First-principles data

Crystal	Symmetry	System	Theory	Result
Bi2O2(SO3)	P1	-	r²SCAN	D_calc 7.58 g/cm^3; energy relative to competing phases 102 meV per atom; crystal binding energy relative to isolated atoms 4.02 eV per atom
Al2Se3	Cc	-	G₀W₀@r2SCAN (with r2SCAN's spin-orbit coupling added)	calculated minimum direct band gap (G0W0+SOC) 3.55 eV; calculated G0W0+SOC direct–fundamental gap difference 0.00 eV
Li2SbSe3	P-1	-	r²SCAN	total magnetic moment per atom 0.00 Bohr magnetons per atom
V2O3(SO4)2	C2/c	-	HSE06	calculated minimum direct band gap 3.64 eV
Gd2CdSe4	Fd-3m	-	HSE06	calculated band gap 1.40 eV
(112) C22F14 surface	C2/m	-	r2SCAN+rVV10	surface energy 0.11 J/m²
Pb4Zr3TiO12	I4mm	-	r2SCANh	calculated band gap 3.32 eV
ZrAs	Fm-3m	-	r²SCAN	modulus of rigidity (G) 67.8 GPa; Young's modulus of elasticity 172 GPa
Mg5Se4S	Immm	-	HSE06	calculated minimum direct band gap 2.69 eV; calculated band gap including spin-orbit coupling 2.64 eV
YV6Sn6	P6/mmm	-	PBEsol	modulus of rigidity (G) 90 GPa; Young's modulus of elasticity 221 GPa
Mn(SeO3)2	P21/c	-	r2SCAN+U	maximum local magnetic moment 2.62 μB; magnetization 0.28 T; FM stabilisation energy against the most favourable competing order 3 meV per magnetic atom
pyrochlore Y2Ti2O7	Fd-3m	(331) surface	r²SCAN	surface energy 1.30 J/m²